HSE06 gives the carbon–copper complex (C_O–Cu_i) in m-hafnium dioxide (charge 0, spin 1/2, on the O site with 4 Hf at a mean 2.20 Å, about C1 symmetry, nucleus: Cu with 1 C at 1.87 Å, 2 O at 1.91 to 1.98 Å and 3 Hf at 2.59 to 2.72 Å, part of the defect, 1.87 Å from the atom with the most spin) (remark: transition-metal guests' couplings missed their lab check; much of the isotropic part may be the PAW potential's error; the orbital term is left out, and may be large) a smallest-magnitude principal value of the ⁶³Cu hyperfine tensor of -57.6 MHz, a ⁶³Cu hyperfine A-tensor eigenvalue with the second-largest absolute value of -84.7 MHz, a ⁶³Cu hyperfine A-tensor eigenvalue with the largest absolute value of -216 MHz and a core-polarization contribution to the isotropic hyperfine coupling constant of ⁶³Cu of -30.7 MHz.